PW91 gives rock-salt niobium carbide a N(E) within ~0.2 eV of EF of 0.373 states/eV per atom and a ⟨vF⟩ of 7.980 10⁵ m/s. r2SCAN gives LuMn₂O₄ (No. 88) a largest local magnetic moment (spin contribution) of 3.340 Bohr magnetons. HSEsol predicts that lead selenide (PbSe) (No. 63) (in the PbS lattice) (remark: doubtful) has a calculated direct gap Eg,dir of 1.097 eV. As measured, unstrained PbSe (rocksalt, Fm-3m) has a smallest direct gap of 0.29 eV (300 K). PBEsol gives PdNiAuZn (No. 93) a N(E) within ~0.4 eV of EF of 0.684 states/eV per atom and an energy relative to the ordered F-43m structure of 9.190 meV per atom. SevenNet-0 (machine-learned potential) gives ZrVGe4 (F222) a B0 of 118 GPa. PBEsol gives In5Ga2PAs6 (R3m) (+1.5% biaxial strain in the (0001) plane) a strain along the (0001) plane normal of -0.847 %. PW91 gives a sheet of SnSe (on the lattice of GeSe) an ionisation energy of 4.12 eV. Stillinger-Weber (force field) predicts that CdZnSe2 (P63mc) (+3% biaxial strain in the (0001) plane) (remark: without LO-TO splitting) has a highest optical phonon frequency at Γ of 305 cm⁻¹. PET-OMat-S (machine-learned potential) gives zinc metasilicate (ZnSiO₃) (No. 161) (remark: without LO-TO splitting) a highest optical phonon frequency at Γ of 790 cm⁻¹. HSE06@PBE gives NaLaMo₂O₈ (No. 82) (P = 4 GPa) a calculated electronic band gap of 5.29 eV. SCAN gives TlAuBi₂ (No. 123) (remark: doubtful) a ⟨vF⟩ of 7.957 10⁵ m/s. PBEsol gives Hf₂Zr₃N₅ (No. 166) (+2.4% [1-100] uniaxial strain) a volume per atom of 11.7 Å3/atom.